Relaxed structures from a DFT study of interstitial H near the interface of orthorhombic Hf0.5Zr0.5O2(100) on amorphous Al2O3

They can include metastable forms and reference structures, such as a clean host or a free molecule. Learned potentials proposed many of the starting structures, and made any amorphous part.

A periodic cell (Al54HHf25O181Zr25, charge +1), relaxed in r2SCAN:
286
Lattice="11.3069 0 0 0.0483 11.343 0 0 0 24.4208" pbc="T T T"
O 6.196 1.588 0.098
O 7.109 3.964 0.067
O 3.614 8.182 0.108
O 7.503 8.715 0.128
O 4.489 10.764 0.088
O 1.397 3.41 0.168
O 4.688 4.48 0.223
O 8.622 6.125 0.16
O 10.074 10.087 0.376
O 8.946 2.168 0.464
O 11.128 6.457 0.51
O 1.815 10.989 0.516
Zr 6.419 11.093 0.951
Zr 1.913 1.649 1.143
Zr 4.139 6.389 1.057
Zr 8.864 4.257 1.157
Zr 11.098 8.329 1.237
Hf 1.077 5.069 1.417
Hf 9.868 0.623 1.547
Hf 5.54 3.039 1.463
Hf 7.542 7.216 1.509
Hf 3.251 9.733 1.461
O 3.789 1.815 1.802
O 8.171 10.949 1.963
O 10.655 4.026 2.059
O 1.551 8.595 2.06
O 5.928 6.16 2.232
O 9.442 7.922 2.416
O 0.413 1.136 2.495
O 2.797 5.637 2.526
O 5.088 10.212 2.47
O 7.312 3.408 2.568
O 6.068 1.212 2.702
O 3.868 7.997 2.726
O 1.634 3.395 2.781
O 8.372 5.672 2.791
O 10.579 10.271 2.845
O 0.375 6.403 3.092
O 7.096 8.54 3.107
O 2.644 10.94 3.117
O 9.391 1.765 3.207
O 4.877 3.931 3.221
Zr 4.352 0.642 3.723
Zr 8.807 9.662 3.707
Zr 11.15 2.893 3.782
Zr 2.117 7.43 3.787
Zr 6.592 5.128 3.868
Hf 7.557 1.846 4.076
Hf 3.073 4.085 4.112
Hf 9.883 6.374 4.071
Hf 5.327 8.657 4.087
Hf 0.805 10.9 4.092
O 3.171 2.02 4.623
O 0.941 8.862 4.634
O 7.714 11.118 4.62
O 10.003 4.34 4.654
O 5.443 6.617 4.696
O 0.147 1.28 5.133
O 2.414 5.825 5.13
O 9.216 8.098 5.088
O 4.688 10.393 5.124
O 6.939 3.533 5.197
O 5.8 1.307 5.369
O 1.311 3.552 5.405
O 8.095 5.836 5.376
O 3.555 8.13 5.375
O 10.361 10.375 5.42
O 8.844 2.023 5.827
O 4.347 4.29 5.842
O 11.13 6.565 5.807
O 6.623 8.853 5.803
O 2.085 11.08 5.834
Zr 1.958 1.789 6.404
Zr 8.753 4.089 6.412
Zr 4.232 6.367 6.405
Zr 11.015 8.635 6.394
Zr 6.51 10.907 6.386
Hf 9.986 0.618 6.717
Hf 5.503 2.879 6.746
Hf 0.971 5.147 6.72
Hf 7.769 7.425 6.705
Hf 3.265 9.699 6.736
O 6.089 6.253 7.249
O 3.795 1.712 7.294
O 10.591 3.982 7.299
O 1.549 8.573 7.279
O 8.324 10.82 7.299
O 0.462 1.111 7.745
O 2.742 5.655 7.717
O 7.272 3.41 7.78
O 9.53 7.952 7.755
O 5.058 10.2 7.805
O 6.157 1.155 8.033
O 8.464 5.672 7.982
O 3.913 7.955 7.997
O 10.662 10.203 8.018
O 1.622 3.388 8.053
O 0.387 6.289 8.448
O 9.408 1.763 8.489
O 4.906 3.976 8.495
O 7.17 8.509 8.453
O 2.694 10.809 8.498
Zr 4.398 0.588 9.043
Zr 6.63 5.167 9.014
Zr 2.136 7.383 9.003
Zr 11.119 2.867 9.05
Zr 8.851 9.723 9.065
Hf 9.893 6.401 9.335
Hf 0.83 10.838 9.283
Hf 7.608 1.866 9.413
Hf 3.103 4.014 9.363
Hf 5.388 8.591 9.396
O 5.376 6.547 9.829
O 3.196 1.971 9.932
O 0.947 8.821 9.889
O 10.072 4.373 9.994
O 7.713 11.184 9.959
O 2.452 5.735 10.25
O 0.192 1.198 10.325
O 7.007 3.592 10.381
O 9.316 8.122 10.397
O 8.068 5.9 10.53
O 4.743 10.342 10.521
O 10.313 10.449 10.614
O 5.741 1.363 10.717
O 1.315 3.485 10.727
O 3.529 8.072 10.667
O 6.789 8.91 11.003
O 8.889 2.033 11.172
O 4.367 4.239 11.233
O 11.136 6.615 11.178
O 2.104 10.912 11.196
Zr 1.9 1.56 11.536
Zr 8.649 4.169 11.635
Zr 4.114 6.282 11.638
Zr 11.092 8.774 11.608
Zr 6.528 10.887 11.692
Hf 0.811 5.06 11.896
Hf 7.889 7.441 11.927
Hf 10.041 0.634 12.15
Hf 3.402 9.554 12.108
Hf 5.359 2.759 12.22
O 5.929 6.843 12.35
O 10.467 4.114 12.669
O 2.367 5.928 12.742
O 8.455 10.72 12.675
O 3.446 1.975 12.767
O 1.511 8.54 12.791
O 0.414 1.64 12.946
O 7.109 3.445 13.02
O 8.365 5.731 13.065
O 9.684 8.118 13.068
O 11.111 10.361 13.112
O 6.13 0.944 13.213
O 5.217 9.804 13.205
O 3.829 7.72 13.434
O 7.408 8.298 13.811
O 9.451 1.961 13.919
O 1.378 3.875 13.925
Al 5.643 7.848 13.869
O 2.873 10.456 13.9
Al 10.987 2.974 13.962
Al 2.133 7.172 14.043
Al 8.695 9.558 14.026
O 4.416 3.804 14.15
Al 2.9 2.891 14.196
Al 1.204 9.932 14.184
Al 7.95 2.718 14.372
O 0.314 6.345 14.443
Al 7.622 5.634 14.634
Al 10.254 7.399 14.604
Al 6.401 0.344 14.839
O 5.93 6.082 14.805
Al 4.218 9.96 15.004
Al 4.463 5.179 15.207
O 7.787 10.557 15.244
O 1.567 8.424 15.284
O 8.159 4.152 15.428
Al 0.977 4.955 15.413
O 2.755 5.835 15.364
O 10.036 9.03 15.37
O 7.011 1.822 15.504
O 5.273 8.52 15.491
O 2.323 2.104 15.562
O 10.815 3.865 15.623
O 8.834 6.716 15.563
O 0.764 10.972 15.633
H 8.41 7.566 15.831
O 5.067 11.332 15.809
Al 1.616 0.91 16.517
O 3.247 9.926 16.527
Al 11.007 9.951 16.575
Al 9.39 3.936 16.722
Al 2.204 8.64 16.947
Al 8.187 10.287 16.939
O 4.436 4.897 16.962
Al 6.058 8.112 17.011
Al 7.316 1.97 17.204
O 1.155 5.26 17.232
O 7.863 8.557 17.239
O 9.063 2.292 17.344
O 9.787 10.853 17.429
Al 2.916 5.676 17.488
O 6.634 6.452 17.498
Al 4.326 11.011 17.491
O 7.262 0.264 17.734
O 2.769 0.638 17.849
O 0.42 1.356 17.767
O 3.107 7.396 17.771
O 0.703 9.156 17.804
O 6.431 3.211 17.902
Al 5.91 4.838 17.941
O 5.368 9.423 17.934
O 8.978 5.091 18.007
Al 8.467 6.882 17.99
Al 10.068 1.124 18.302
O 10.285 7.16 18.312
Al 0.205 5.871 18.61
O 5.038 0.281 19.023
Al 1.621 1.094 19.166
O 3.108 5.362 19.306
Al 11.34 8.358 19.321
Al 6.878 0.111 19.453
O 1.211 7.022 19.481
Al 5 9.247 19.623
O 1.681 2.859 19.725
O 5.845 4.931 19.706
O 10.207 2.148 19.805
O 10.861 4.75 19.803
O 7.956 6.828 19.777
Al 3.052 7.262 19.769
O 3.216 9.221 19.836
O 8.826 0.206 19.912
O 4.986 7.499 19.873
Al 9.07 5.105 20.037
O 0.508 11.184 19.964
Al 3.057 3.89 20.243
O 9.803 8.912 20.151
O 4.447 2.829 20.335
O 8.105 3.704 20.329
O 6.826 1.621 20.358
Al 0.107 3.212 20.43
Al 6.263 6.455 20.384
O 6.446 10.019 20.356
O 2.728 0.56 20.512
Al 4.407 1.077 20.453
Al 6.264 3.364 20.506
Al 8.607 1.989 20.637
Al 10.246 10.598 20.668
Al 2.045 10.252 20.75
O 0.808 8.953 20.977
Al 8.92 7.715 21.213
O 9.308 5.994 21.6
O 3.025 7.187 21.798
O 2.522 4.304 21.933
O 4.988 0.292 21.956
O 0.234 2.767 22.133
O 6.402 6.255 22.105
O 7.73 8.714 22.065
Al 6.317 10.307 22.11
O 6.242 3.502 22.307
O 8.751 2.056 22.397
O 0.464 6.352 22.438
Al 0.283 8.111 22.42
O 2.773 10.107 22.417
O 10.277 10.596 22.413
O 5.286 8.9 22.545
Al 2.128 5.908 22.644
Al 3.583 8.564 22.806
Al 1.81 2.991 22.926
O 9.871 8.004 22.896
Al 3.639 0.142 23.119
Al 6.573 7.793 23.135
Al 10.068 5.998 23.323
O 2.744 1.609 23.392
Al 7.324 2.476 23.433
Al 10.193 2.468 23.418
Al 6.047 4.968 23.422
Al 8.836 9.608 23.425
O 7.434 10.894 23.376
O 10.035 4.221 23.779
O 0.815 8.946 23.833
Al 0.248 10.689 23.823
O 11.144 1.107 24.241
O 2.414 5.841 24.372
O 5.921 6.692 24.353

A periodic cell (Al54HHf25O181Zr25, charge +1), relaxed in r2SCAN:
286
Lattice="11.3069 0 0 0.0483 11.343 0 0 0 24.4208" pbc="T T T"
O 6.201 1.585 0.096
O 7.105 3.962 0.069
O 3.622 8.183 0.106
O 7.508 8.701 0.108
O 4.486 10.769 0.086
O 1.398 3.405 0.173
O 4.688 4.476 0.215
O 8.618 6.124 0.155
O 10.073 10.087 0.375
O 8.943 2.17 0.46
O 11.124 6.45 0.514
O 1.802 10.985 0.527
Zr 6.418 11.087 0.934
Zr 4.139 6.384 1.044
Zr 1.908 1.641 1.142
Zr 8.863 4.263 1.146
Zr 11.092 8.323 1.222
Hf 1.073 5.066 1.414
Hf 9.863 0.622 1.54
Hf 5.539 3.038 1.455
Hf 7.539 7.22 1.496
Hf 3.244 9.732 1.453
O 3.785 1.816 1.806
O 8.164 10.945 1.962
O 10.649 4.025 2.06
O 1.54 8.594 2.059
O 5.923 6.17 2.222
O 9.435 7.926 2.414
O 0.403 1.139 2.496
O 2.791 5.64 2.525
O 5.08 10.214 2.468
O 7.305 3.413 2.568
O 6.063 1.214 2.701
O 3.858 8.001 2.728
O 1.626 3.396 2.785
O 8.364 5.676 2.791
O 10.568 10.278 2.852
O 0.365 6.4 3.1
O 7.086 8.542 3.105
O 2.635 10.942 3.118
O 9.381 1.765 3.206
O 4.87 3.938 3.216
Zr 4.342 0.648 3.714
Zr 8.795 9.666 3.699
Zr 11.137 2.897 3.778
Zr 2.105 7.433 3.78
Zr 6.582 5.134 3.858
Hf 7.547 1.852 4.069
Hf 3.063 4.091 4.106
Hf 9.871 6.381 4.069
Hf 5.316 8.663 4.079
Hf 0.795 10.904 4.091
O 3.161 2.026 4.625
O 0.929 8.865 4.641
O 7.706 11.121 4.623
O 9.987 4.346 4.657
O 5.429 6.621 4.693
O 0.136 1.284 5.134
O 2.4 5.83 5.13
O 9.203 8.105 5.092
O 4.678 10.398 5.123
O 6.927 3.541 5.194
O 5.79 1.314 5.366
O 1.294 3.56 5.406
O 8.081 5.845 5.385
O 3.541 8.137 5.378
O 10.354 10.38 5.431
O 8.832 2.031 5.829
O 4.333 4.298 5.843
O 11.114 6.574 5.814
O 6.608 8.856 5.811
O 2.074 11.086 5.84
Zr 1.94 1.795 6.401
Zr 8.734 4.095 6.408
Zr 4.218 6.375 6.399
Zr 10.998 8.639 6.394
Zr 6.5 10.912 6.379
Hf 9.972 0.624 6.719
Hf 5.485 2.885 6.735
Hf 0.956 5.155 6.716
Hf 7.753 7.434 6.71
Hf 3.254 9.707 6.734
O 3.78 1.716 7.293
O 10.57 3.998 7.303
O 6.071 6.269 7.254
O 1.53 8.589 7.293
O 8.311 10.82 7.305
O 0.445 1.116 7.749
O 2.723 5.668 7.716
O 7.248 3.423 7.777
O 9.511 7.962 7.769
O 5.045 10.208 7.807
O 6.146 1.16 8.027
O 1.6 3.398 8.047
O 8.438 5.683 8.006
O 3.9 7.965 8.002
O 10.64 10.209 8.039
O 9.385 1.782 8.485
O 4.887 3.988 8.493
O 0.362 6.298 8.461
O 7.155 8.52 8.481
O 2.68 10.802 8.512
Zr 4.388 0.591 9.036
Zr 11.09 2.891 9.041
Zr 6.601 5.184 9.018
Zr 2.12 7.391 8.998
Zr 8.834 9.727 9.074
Hf 9.866 6.415 9.345
Hf 0.815 10.825 9.293
Hf 7.577 1.894 9.399
Hf 3.082 4.018 9.352
Hf 5.363 8.6 9.406
O 5.34 6.556 9.833
O 3.173 1.971 9.913
O 0.911 8.799 9.913
O 10.054 4.402 10.006
O 7.723 11.2 9.965
O 2.418 5.737 10.241
O 0.152 1.202 10.315
O 6.99 3.62 10.375
O 9.279 8.134 10.437
O 4.732 10.352 10.523
O 8.036 5.94 10.574
O 5.728 1.373 10.706
O 1.289 3.483 10.713
O 3.496 8.091 10.678
O 10.345 10.43 10.66
O 8.874 2.087 11.143
O 6.752 8.9 11.059
O 4.323 4.23 11.233
O 11.086 6.63 11.218
O 2.061 10.905 11.212
Zr 1.892 1.562 11.511
Zr 4.066 6.281 11.623
Zr 11.069 8.725 11.628
Zr 8.606 4.221 11.671
Zr 6.527 10.9 11.7
Hf 0.781 5.048 11.892
Hf 10.024 0.726 12.047
Hf 7.856 7.452 11.983
Hf 3.408 9.581 12.132
Hf 5.342 2.761 12.226
O 5.885 6.775 12.366
O 8.487 10.766 12.642
O 3.431 1.928 12.748
O 10.435 4.123 12.669
O 2.311 5.966 12.725
O 1.443 8.587 12.843
O 0.404 1.635 12.914
O 7.101 3.438 12.992
O 8.332 5.763 13.141
O 6.18 0.962 13.201
O 9.605 8.175 13.184
O 5.196 9.902 13.215
O 10.964 10.386 13.298
O 3.784 7.726 13.428
O 9.447 1.956 13.87
Al 10.977 2.968 13.949
O 1.365 3.875 13.868
O 7.231 8.117 13.937
O 2.857 10.456 13.917
Al 5.511 7.579 13.973
Al 9.335 9.886 13.991
O 4.405 3.729 14.131
Al 2.086 7.157 14.079
Al 2.866 2.86 14.16
Al 7.94 2.705 14.345
Al 1.209 9.905 14.262
O 0.293 6.378 14.496
H 7.35 8.88 14.529
Al 6.49 0.259 14.786
Al 7.679 5.694 14.789
O 5.891 5.958 14.826
Al 10.143 7.35 14.768
Al 4.245 9.951 14.993
O 7.938 10.437 15.149
Al 4.435 5.057 15.243
O 2.758 5.779 15.332
O 1.655 8.414 15.332
O 8.138 4.098 15.43
Al 0.976 4.949 15.41
O 7.105 1.717 15.475
O 5.24 8.46 15.509
O 10.2 9.032 15.459
O 2.29 2.135 15.554
O 10.832 3.834 15.598
O 0.81 10.977 15.684
O 8.89 6.607 15.755
O 5.17 11.271 15.793
Al 1.654 0.928 16.542
O 3.28 9.961 16.526
Al 9.405 3.921 16.695
Al 11.113 9.951 16.684
Al 8.266 10.237 16.92
O 4.411 4.811 16.989
Al 6.082 8.102 17.043
Al 2.298 8.636 16.983
Al 7.365 1.931 17.173
O 1.181 5.22 17.233
O 9.106 2.272 17.332
O 7.835 8.59 17.305
O 6.635 6.411 17.43
Al 2.928 5.635 17.534
O 9.842 10.843 17.454
Al 4.383 11.017 17.485
O 7.32 0.22 17.694
Al 8.564 6.861 17.683
O 0.459 1.345 17.797
O 6.469 3.186 17.828
O 3.161 7.357 17.782
O 2.826 0.671 17.851
Al 5.934 4.806 17.912
O 0.823 9.172 17.881
O 5.347 9.411 17.943
O 9.041 5.064 17.992
O 10.351 7.176 18.243
Al 10.098 1.125 18.315
Al 0.215 5.857 18.588
O 5.103 0.326 18.982
Al 1.666 1.093 19.186
O 3.138 5.343 19.339
Al 0.077 8.326 19.329
Al 6.921 0.099 19.421
O 1.243 6.984 19.483
Al 5.029 9.205 19.633
O 5.877 4.903 19.674
O 8.002 6.798 19.703
O 10.233 2.147 19.811
O 1.706 2.849 19.757
O 10.877 4.758 19.801
Al 3.085 7.231 19.791
O 8.859 0.202 19.905
O 5.026 7.465 19.871
O 3.25 9.19 19.861
Al 9.066 5.133 19.969
O 0.551 11.187 19.997
O 9.847 8.902 20.141
O 6.859 1.614 20.34
O 4.478 2.821 20.348
O 8.13 3.709 20.32
Al 3.085 3.873 20.27
Al 6.33 6.428 20.335
O 6.456 10.026 20.342
Al 4.463 1.069 20.433
Al 0.12 3.226 20.431
O 2.788 0.534 20.503
Al 6.297 3.358 20.507
Al 8.631 1.996 20.631
Al 10.275 10.588 20.661
Al 2.074 10.236 20.751
O 0.843 8.93 20.98
Al 8.916 7.701 21.143
O 9.32 5.998 21.574
O 3.053 7.17 21.807
O 5.021 0.294 21.955
O 2.543 4.298 21.953
O 7.749 8.707 22.037
O 0.241 2.776 22.138
O 6.429 6.239 22.075
Al 6.34 10.302 22.096
O 6.262 3.493 22.306
O 8.762 2.05 22.394
O 0.472 6.351 22.442
Al 0.281 8.109 22.418
O 2.789 10.104 22.423
O 10.291 10.579 22.409
O 5.304 8.897 22.533
Al 2.134 5.904 22.645
Al 3.602 8.56 22.8
Al 1.816 2.987 22.931
O 9.874 7.993 22.907
Al 3.659 0.146 23.098
Al 6.589 7.775 23.102
Al 10.06 6.002 23.296
O 2.745 1.599 23.396
Al 7.339 2.471 23.434
Al 10.2 2.473 23.411
Al 6.056 4.965 23.405
Al 8.849 9.588 23.407
O 7.447 10.883 23.375
O 10.031 4.225 23.776
O 0.819 8.944 23.834
Al 0.248 10.686 23.821
O 11.143 1.106 24.24
O 5.917 6.682 24.326
O 2.411 5.84 24.377

A periodic cell (Al54HHf25O181Zr25, charge +1), relaxed in r2SCAN:
286
Lattice="11.3069 0 0 0.0483 11.343 0 0 0 24.4208" pbc="T T T"
O 7.11 3.958 0.023
O 6.192 1.595 0.075
O 3.616 8.183 0.106
O 7.511 8.705 0.119
O 4.488 10.775 0.089
O 1.384 3.408 0.161
O 4.691 4.481 0.217
O 8.617 6.124 0.154
O 10.077 10.085 0.378
O 8.999 2.18 0.508
O 11.127 6.458 0.512
O 1.813 10.985 0.524
Zr 6.426 11.095 0.93
Zr 4.137 6.387 1.048
Zr 1.909 1.648 1.133
Zr 8.862 4.251 1.14
Zr 11.099 8.329 1.233
Hf 5.538 3.04 1.449
Hf 1.071 5.07 1.41
Hf 9.875 0.617 1.544
Hf 7.546 7.215 1.502
Hf 3.253 9.732 1.455
O 3.787 1.819 1.799
O 8.169 10.947 1.964
O 10.648 4.045 2.071
O 1.552 8.594 2.064
O 5.928 6.163 2.224
O 9.439 7.919 2.414
O 0.413 1.133 2.495
O 2.793 5.637 2.522
O 5.091 10.21 2.465
O 7.308 3.409 2.551
O 6.068 1.214 2.691
O 3.869 7.994 2.727
O 1.63 3.393 2.778
O 8.367 5.67 2.796
O 10.582 10.259 2.853
O 0.373 6.404 3.101
O 7.095 8.536 3.108
O 2.646 10.936 3.121
O 9.394 1.755 3.221
O 4.875 3.933 3.215
Zr 4.351 0.641 3.712
Zr 8.805 9.656 3.701
Zr 11.145 2.892 3.776
Zr 2.115 7.428 3.784
Zr 6.59 5.126 3.86
Hf 7.556 1.841 4.064
Hf 3.069 4.084 4.104
Hf 9.88 6.366 4.07
Hf 5.326 8.655 4.08
Hf 0.805 10.895 4.09
O 3.169 2.018 4.621
O 0.945 8.859 4.647
O 7.712 11.114 4.622
O 9.998 4.334 4.662
O 5.445 6.613 4.699
O 0.147 1.276 5.132
O 2.413 5.821 5.132
O 9.214 8.092 5.09
O 4.687 10.389 5.121
O 6.938 3.528 5.187
O 5.797 1.304 5.365
O 1.306 3.553 5.406
O 8.096 5.829 5.396
O 3.554 8.125 5.378
O 10.359 10.37 5.427
O 8.839 2.02 5.833
O 4.343 4.286 5.842
O 11.126 6.561 5.819
O 6.621 8.847 5.811
O 2.084 11.078 5.837
Zr 1.952 1.787 6.398
Zr 8.749 4.078 6.415
Zr 4.231 6.36 6.403
Zr 11.005 8.628 6.395
Zr 6.509 10.902 6.378
Hf 9.985 0.614 6.714
Hf 5.498 2.875 6.736
Hf 0.965 5.142 6.722
Hf 7.762 7.419 6.714
Hf 3.259 9.695 6.729
O 3.789 1.711 7.293
O 10.583 3.983 7.305
O 6.084 6.246 7.261
O 1.54 8.569 7.292
O 8.32 10.819 7.308
O 0.459 1.105 7.743
O 2.733 5.655 7.726
O 7.263 3.405 7.775
O 9.524 7.942 7.766
O 5.049 10.198 7.8
O 6.151 1.147 8.031
O 8.443 5.672 8.034
O 3.909 7.949 7.998
O 10.656 10.197 8.031
O 1.615 3.385 8.053
O 9.405 1.756 8.49
O 4.899 3.976 8.496
O 0.374 6.278 8.478
O 7.168 8.518 8.464
O 2.689 10.796 8.503
Zr 4.384 0.59 9.04
Zr 6.62 5.149 9.031
Zr 2.126 7.386 9.004
Zr 11.117 2.857 9.05
Zr 8.851 9.716 9.065
Hf 0.829 10.824 9.293
Hf 7.602 1.847 9.398
Hf 3.092 4.011 9.36
Hf 9.886 6.381 9.364
Hf 5.373 8.607 9.376
O 5.398 6.559 9.832
O 3.178 1.968 9.928
O 0.926 8.801 9.913
O 10.046 4.347 9.989
O 7.715 11.174 9.975
O 0.191 1.189 10.316
O 2.433 5.734 10.262
O 7.018 3.567 10.376
O 9.298 8.111 10.413
O 4.74 10.345 10.511
O 8.071 5.862 10.644
O 10.313 10.438 10.644
O 5.731 1.36 10.714
O 1.308 3.48 10.739
O 3.535 8.074 10.659
O 6.763 8.906 11.019
O 8.893 2.018 11.179
O 4.378 4.245 11.208
O 2.089 10.911 11.197
O 11.101 6.592 11.251
Zr 1.881 1.558 11.541
Zr 4.139 6.289 11.617
Zr 11.078 8.761 11.649
Zr 8.671 4.107 11.657
Zr 6.509 10.902 11.708
Hf 0.87 5.067 11.924
Hf 7.844 7.474 11.922
Hf 3.398 9.562 12.107
Hf 10.01 0.592 12.171
Hf 5.369 2.776 12.205
O 5.956 6.784 12.369
O 3.462 1.958 12.74
O 10.489 4.12 12.66
O 8.438 10.669 12.695
O 2.451 5.895 12.75
O 1.522 8.524 12.774
O 0.375 1.6 12.95
O 7.111 3.512 13.002
O 9.669 8.116 13.126
O 6.175 0.99 13.214
O 5.202 9.866 13.19
O 11.08 10.323 13.168
O 8.541 5.789 13.288
O 3.842 7.739 13.415
O 7.377 8.261 13.828
O 9.401 2.015 13.911
Al 10.977 2.956 13.947
O 1.403 3.814 13.905
Al 5.627 7.795 13.9
O 2.848 10.439 13.9
Al 2.126 7.165 14.017
O 4.436 3.786 14.133
Al 9.941 6.631 14.106
Al 8.662 9.507 14.072
Al 2.933 2.857 14.182
O 0.333 6.232 14.239
Al 1.19 9.882 14.211
Al 7.898 2.777 14.389
Al 6.395 0.372 14.849
O 5.89 6.093 14.796
Al 7.621 5.787 14.881
Al 4.219 9.972 14.992
Al 4.446 5.162 15.194
O 7.761 10.578 15.25
O 2.742 5.818 15.336
O 1.551 8.377 15.281
Al 1.004 4.942 15.376
O 6.981 1.855 15.521
O 8.077 4.183 15.48
O 5.282 8.545 15.483
O 2.388 2.074 15.557
O 10.799 3.899 15.566
O 9.883 9.173 15.58
O 0.766 10.968 15.645
O 9.01 6.681 15.663
O 5.002 0.006 15.799
H 9.627 8.248 15.841
Al 1.673 0.892 16.512
O 3.229 9.932 16.503
Al 9.389 3.999 16.685
Al 11.041 10.039 16.689
O 4.438 4.894 16.947
Al 2.209 8.626 16.932
Al 8.238 10.32 16.941
Al 6.119 8.163 16.994
Al 7.324 1.998 17.216
O 1.157 5.246 17.203
O 9.08 2.348 17.289
O 7.859 8.639 17.34
O 6.687 6.447 17.361
Al 2.916 5.663 17.495
O 9.814 10.95 17.511
Al 4.336 10.998 17.488
O 7.302 0.297 17.748
O 0.477 1.403 17.74
Al 8.548 6.91 17.793
O 3.102 7.384 17.76
O 0.743 9.183 17.838
O 2.784 0.616 17.866
O 6.44 3.226 17.944
Al 5.933 4.865 17.904
O 5.335 9.424 17.914
O 9.011 5.107 17.998
Al 10.124 1.244 18.224
O 10.329 7.188 18.279
Al 0.206 5.869 18.588
O 5.056 0.283 19.007
Al 1.645 1.095 19.181
O 3.108 5.352 19.301
Al 0.058 8.351 19.335
Al 6.899 0.105 19.467
O 1.221 7.003 19.481
Al 4.994 9.247 19.607
O 1.664 2.852 19.738
O 5.857 4.975 19.663
O 7.978 6.833 19.706
O 10.182 2.123 19.786
O 10.854 4.744 19.779
Al 3.061 7.256 19.766
O 4.995 7.5 19.847
O 3.217 9.214 19.837
Al 9.049 5.133 19.982
O 0.522 11.198 19.976
O 8.745 0.179 20.061
O 9.831 8.922 20.146
Al 3.042 3.886 20.243
O 4.439 2.843 20.296
O 8.111 3.705 20.308
O 6.425 10.011 20.349
Al 4.446 1.089 20.441
O 6.787 1.639 20.355
Al 0.078 3.208 20.422
Al 6.258 3.391 20.432
Al 6.3 6.484 20.353
O 2.76 0.56 20.517
Al 8.578 1.976 20.649
Al 10.236 10.616 20.667
Al 2.056 10.254 20.752
O 0.834 8.943 20.979
Al 8.914 7.721 21.161
O 9.307 6.006 21.567
O 3.042 7.176 21.797
O 2.506 4.297 21.933
O 5.008 0.304 21.961
O 7.741 8.723 22.047
O 0.205 2.758 22.125
O 6.424 6.273 22.079
Al 6.33 10.302 22.1
O 6.196 3.54 22.253
O 8.716 2.076 22.414
O 0.463 6.357 22.436
Al 0.277 8.117 22.417
O 2.783 10.107 22.419
O 10.299 10.582 22.416
Al 2.125 5.906 22.639
O 5.295 8.903 22.551
Al 3.592 8.561 22.8
Al 1.785 2.982 22.916
O 9.868 7.998 22.897
Al 3.648 0.148 23.105
Al 6.586 7.794 23.121
Al 10.058 6.006 23.299
O 2.733 1.606 23.389
Al 7.239 2.503 23.352
Al 10.173 2.469 23.429
Al 6.043 4.99 23.397
Al 8.849 9.599 23.412
O 7.437 10.885 23.38
O 10.034 4.229 23.771
O 0.818 8.941 23.837
Al 0.254 10.685 23.82
O 11.151 1.101 24.232
O 5.915 6.689 24.332
O 2.413 5.839 24.369
